First-principles data

Formula & Symmetry & System & Method & Remark & Result \\
\hline
titanium orthosilicate & P-6m2 & +3% uniaxial strain along [1-100], other dimensions held & PET-OMAD-S (machine-learned potential) & - & strain-induced change in total energy 8.563 meV per atom; uniaxial stress σ (positive in tension) 4.416 GPa \\
SiGe & P-3m1 & -1.2% biaxial strain in the (0001) plane & PET-OMat-S (machine-learned potential) & - & strain-induced change in total energy 3.501 meV per atom; average in-plane normal stress (+ tensile, − compressive) -2.154 GPa \\
W3Mo2 & Fmmm & +2% biaxial strain in the (001) plane & EAM (force field) & - & strain-induced change in total energy 19.17 meV per atom; average in-plane normal stress (+ tensile, − compressive) 9.342 GPa \\
Mg14AgSb & P-6m2 & +2% uniaxial strain along [0001], other dimensions held & SevenNet-l3i5 (machine-learned potential) & - & strain-induced change in total energy 1.345 meV per atom; uniaxial stress σ (positive in tension) 0.963 GPa \\
corundum-type Ti2O3 & R-3c & +2% biaxial strain in the (10-10) plane, other dimensions held & GGA-PBE & - & strain-induced change in total energy 11.49 meV per atom; average in-plane normal stress (+ tensile, − compressive) 8.727 GPa \\
Cu4InGa3O8 & P-3m1 & +0.75% shear strain between [11-20] and [0001] & CHGNet 0.3.0 (machine-learned potential) & - & strain-induced change in total energy 0.033 meV per atom; shear stress τ 0.113 GPa \\
CuAlTi2O6 & R3 & +2.4% biaxial strain in the (0001) plane & GGA-PBEsol & - & strain-induced change in total energy 14.86 meV per atom; average in-plane normal stress (+ tensile, − compressive) 10.00 GPa \\
In4Se3S & P3m1 & +1% uniaxial strain along [1-100] & MACE-MPA-0+D3(BJ) (machine-learned potential) & - & strain-induced change in total energy 0.540 meV per atom; uniaxial stress σ (positive in tension) 0.585 GPa \\
PbSnSTe & Pmm2 & -0.5% biaxial strain in the (001) plane & GGA-PBE & - & strain-induced change in total energy 0.408 meV per atom; average in-plane normal stress (+ tensile, − compressive) -0.419 GPa \\
cubic perovskite SrCoO3 & Pm-3m & -1% biaxial strain in the (001) plane & MACE-MPA-0 (machine-learned potential) & - & strain-induced change in total energy 0.558 meV per atom; average in-plane normal stress (+ tensile, − compressive) -0.825 GPa \\
MgLa2O4 & I4/mmm & +1.6% uniaxial strain along [110] & GGA-PBE & - & strain-induced change in total energy 1.784 meV per atom; uniaxial stress σ (positive in tension) 2.610 GPa \\
PrAu2Cd & Fm-3m & +2.25% biaxial strain in the (001) plane, other dimensions held & MACE-MPA-0 (machine-learned potential) & not the ground state & strain-induced change in total energy 9.954 meV per atom; average in-plane normal stress (+ tensile, − compressive) 2.907 GPa \\
GaAl3N4 & P3m1 & -1.6% uniaxial strain along [0001] & GGA-PBEsol & - & strain-induced change in total energy 2.814 meV per atom; uniaxial stress σ (positive in tension) -5.096 GPa \\
hexagonal close-packed rhenium & - & +1.6% uniaxial strain along [1-100], other dimensions held & PET-OMat-S (machine-learned potential) & - & strain-induced change in total energy 6.394 meV per atom; uniaxial stress σ (positive in tension) 8.206 GPa \\
Cd8S7Se & P3m1 & +1.5% uniaxial strain along [1-100] & Stillinger-Weber (force field) & - & strain-induced change in total energy 1.762 meV per atom; uniaxial stress σ (positive in tension) 1.488 GPa \\
tungsten disulphide & - & ultrathin sheet, -0.8% biaxial strain in its plane & Stillinger-Weber (force field) & - & strain-induced change in total energy 1.798 meV per atom; mean in-plane 2D stress (positive = tensile) -1.297 N/m \\
CdHgS2 & P-4m2 & +6.75% shear strain between [110] and [001] & Stillinger-Weber (force field) & - & strain-induced change in total energy 13.28 meV per atom; shear stress τ 2.515 GPa \\
rock-salt lithium chloride & - & +1.6% uniaxial strain along [001] & GGA-PBE & - & strain-induced change in total energy 0.493 meV per atom; uniaxial stress σ (positive in tension) 0.565 GPa \\
Cd2STe & R3m & +1% uniaxial strain along [1-100] & Stillinger-Weber (force field) & - & strain-induced change in total energy 0.586 meV per atom; uniaxial stress σ (positive in tension) 0.649 GPa \\
TiTaNbC3 & I4mm & +1% uniaxial strain along [110], other dimensions held & MACE-MPA-0 (machine-learned potential) & - & strain-induced change in total energy 2.212 meV per atom; uniaxial stress σ (positive in tension) 6.374 GPa \\
rutile titania & - & +2% uniaxial strain along [100], other dimensions held & GFN1-xTB (tight binding) & - & strain-induced change in total energy 2.263 meV per atom; uniaxial stress σ (positive in tension) 3.841 GPa \\
MoZrSe4 & P-6m2 & -2% biaxial strain in the (0001) plane & LDA & - & strain-induced change in total energy 10.71 meV per atom; average in-plane normal stress (+ tensile, − compressive) -4.058 GPa \\
wurtzite ZnTe & P63mc & +3% biaxial strain in the (0001) plane, other dimensions held & GGA-PBEsol & - & strain-induced change in total energy 17.05 meV per atom; average in-plane normal stress (+ tensile, − compressive) 3.162 GPa \\
ZrTiSe4 & I-4m2 & +4.5% biaxial strain in the (001) plane & LDA & - & strain-induced change in total energy 50.72 meV per atom; average in-plane normal stress (+ tensile, − compressive) 7.295 GPa \\
β-tin monotelluride & - & -1% biaxial strain in the (001) plane & WC & - & strain-induced change in total energy 3.021 meV per atom; average in-plane normal stress (+ tensile, − compressive) -1.542 GPa \\
In8PAs7 & R3 & +0.75% uniaxial strain along [1-100] & GGA-PBE & - & strain-induced change in total energy 0.279 meV per atom; uniaxial stress σ (positive in tension) 0.473 GPa \\
Bi3SbTe6 & - & sheet, -1.5% biaxial strain in its plane & MACE-MPA-0+D3(BJ) (machine-learned potential) & - & strain-induced change in total energy 3.303 meV per atom; mean in-plane 2D stress (positive = tensile) -1.116 N/m \\
silicon dioxide & P6222 & +1% uniaxial strain along [1-100] & non-SCC DFTB (tight binding) & - & strain-induced change in total energy 0.503 meV per atom; uniaxial stress σ (positive in tension) 1.255 GPa \\
CoNiGeSi & P21 & +3% uniaxial strain along [010], other dimensions held & PET-MAD-S 1.6 (machine-learned potential) & - & strain-induced change in total energy 6.959 meV per atom; uniaxial stress σ (positive in tension) 6.060 GPa \\
akimotoite (MgSiO3) & R-3 & -1.5% biaxial strain in the (0001) plane & GGA-PBE & - & strain-induced change in total energy 6.901 meV per atom; average in-plane normal stress (+ tensile, − compressive) -8.339 GPa \\
Y3Sc2AlN6 & P3m1 & +2.4% uniaxial strain along [11-20] & PET-OMat-S (machine-learned potential) & - & strain-induced change in total energy 5.299 meV per atom; uniaxial stress σ (positive in tension) 5.578 GPa \\
Sb3As & R-3m & +1.5% biaxial strain in the (0001) plane & LDA & - & strain-induced change in total energy 4.184 meV per atom; average in-plane normal stress (+ tensile, − compressive) 1.590 GPa \\